Simulation summary

Al2Ga4In2S4SeTe3 in Cm by r²SCAN+D3(BJ) (remark: doubtful: it includes the strain energy of another functional's geometry) -> energy of mixing from Ga2AlInSe2S2 and Ga2AlInTe2S2 in the P3m1 structure 3.073 meV/atom